| Formula | Symmetry | Functional | Enthalpy of mixing ΔH$_{mix}$ from the I$\bar{4}$2d end members CdSnP$_{2}$ and CdSnAs$_{2}$ [meV atom⁻¹] |
|---|---|---|---|
| CdSnAsP | #24 | PET-OMAD-S (machine-learned potential) | 3.485 |
| Cd2Sn2As3P | C2 | r2SCAN meta-GGA | 2.150 |